When the band of the symmetric C-H stretch of CH3 bonded to Si (3 modes per cell) at the reacting site after the step SiMe3(NMe2) → SiMe3* + NMe2* on bare α-quartz SiO2(0001) with a siloxane-bridged termination (1.4 nm² cell) is calculated with DFT-PBEsol (remark: not checked against measurements; the product may have lower forms), the infrared intensity (per cell, field normal to the surface) is 3.5 km/mol.
We ran r²SCAN on r²SCAN+rVV10 geometries on a surface O atom (bonded to 3 Hf, and to Hf of the adsorbate; 1.2 Å below the adsorbate-free surface's top heavy atom) beside intact adsorbed HfCl4 on hydroxylated monoclinic (-111) HfO2 with surface densities of 2.3 × 10¹⁴ cm⁻² terminal OH, 2.3 × 10¹⁴ cm⁻² bridging OH and 2.3 × 10¹⁴ cm⁻² H2O (coverage 0.76 per nm²) (remark: a bond of the surface opens) and found that its Bader charge of O (ground state) is -1.36 e and its Bader charge of O (with the core hole, counting its charge) is -0.83 e.